Computed values

- amorphous InGaZnO4 of low density (4.75 g/cm³), In atom (bonded to 4 O; 3.39 Å from the defect) at interstitial H (charge -1; as H on metal; nearest metals Zn at 1.7 Å, In at 1.8 Å, Zn at 2.9 Å, In at 3.2 Å and Ga at 3.3 Å): HSE06 on r2SCAN geometries (remark: such values missed their lab check, which had only other elements; a learned potential made the glass; usually not the lowest form at this charge; the sign means little, as η is near 1) ¹¹⁵In C_Q 232 MHz
- clean Ru(10-10) surface after uptake of 26.2 O atoms/nm², 0.92 nm² slab cell: r2SCAN+rVV10 (remark: a rebuilt layer, which a real surface needn't reach; r2SCAN+rVV10's magnetism here may be an artefact; this method missed its lab check on level shifts) E_vac − EF 5.73 eV, ΔΦ relative to the unmodified surface 0.87 eV